Calculated properties

formula	space group	case	method	remark	vacuum work function [eV]
cubic SrTl$_{3}$ (111) surface	Pm$\bar{3}$m, No. 221	16.9 Å thick layer	r2SCAN+SOC	doubtful: the cells may differ in a second way, such as a distortion that only some of them made, so their differences needn't come from the stated change	3.2